First-principles data

When the reaction SiHCl3(g) + H* → SiHCl2* + HCl(g) (exchange with a surface group; the two bonds swap partners) at a surface Si atom on Si(111) covered with adsorbed hydrogen (1.15 nm² cell) is calculated with r²SCAN+rVV10 (remark: not checked against measurements), the activation barrier (from the adsorbed state) is 2.19 eV, the transition-state energy (relative to the separated reactants) is 1.95 eV, the reverse barrier (from the adsorbed products) is 1.53 eV and the overall barrier (largest rise from any state to a later one, desorption included) is 2.19 eV.